| compound | symmetry | method | remark | ΔE_mix vs. Immm Au3Zn2 and Immm Ag3Zn2 [meV atom⁻¹] |
|---|---|---|---|---|
| AgAu5Zn4 | C2/m | DFT-LDA | doubtful: it includes the strain energy of another functional's geometry | 0.382 |